[r2SCAN] TiMnNi2Pt2Al2 (No. 115): EFG tensor eigenvalue Vzz for Mn = -0.01 ×10²¹ V/m²
[r2SCAN+U+rVV10] HgVBr3 (No. 2): EFG tensor eigenvalue Vzz for Hg = -1.11 ×10²¹ V/m², EFG asymmetry parameter η at the Hg site = 0.50, Hg quadrupolar coupling constant CQ (absolute value) = 10.4 MHz, highest zero-field quadrupole resonance frequency of the Hg nuclei = 5.42 MHz
[r2SCAN] LaAuH (P4/nmm): EFG tensor eigenvalue Vzz for Au = -4.79 ×10²¹ V/m², EFG asymmetry parameter η at the Au site = 0.00
[r2SCAN] Rh6IrPd (No. 12): EFG tensor eigenvalue Vzz for Ir = -1.67 ×10²¹ V/m², EFG asymmetry parameter η at the Ir site = 0.29, Ir quadrupolar coupling constant CQ (absolute value) = 32.9 MHz, highest zero-field quadrupole resonance frequency of the Ir nuclei = 16.7 MHz
[r2SCAN] PtIn2 (C2/m): EFG tensor eigenvalue Vzz for Pt = -18.4 ×10²¹ V/m², EFG asymmetry parameter η at the Pt site = 0.66
[r2SCAN] CeGeOS2 (P21/m): EFG tensor eigenvalue Vzz for Ge = -6.10 ×10²¹ V/m², EFG asymmetry parameter η at the Ge site = 0.61, Ge quadrupolar coupling constant CQ (absolute value) = 28.9 MHz, highest zero-field quadrupole resonance frequency of the Ge nuclei = 4.67 MHz, EFG tensor eigenvalue Vzz for O = 0.75 ×10²¹ V/m², EFG asymmetry parameter η at the O site = 0.70
[r2SCAN+rVV10] KHg2O2I (P6222): EFG tensor eigenvalue Vzz for Hg = -63.4 ×10²¹ V/m², EFG asymmetry parameter η at the Hg site = 0.05, Hg quadrupolar coupling constant CQ (absolute value) = 594 MHz, highest zero-field quadrupole resonance frequency of the Hg nuclei = 297 MHz
[r2SCAN] LaIrPt (No. 74): EFG tensor eigenvalue Vzz for Ir = -21.3 ×10²¹ V/m², EFG asymmetry parameter η at the Ir site = 0.03, Ir quadrupolar coupling constant CQ (absolute value) = 421 MHz, highest zero-field quadrupole resonance frequency of the Ir nuclei = 210 MHz, EFG tensor eigenvalue Vzz for Pt = -26.5 ×10²¹ V/m², EFG asymmetry parameter η at the Pt site = 0.04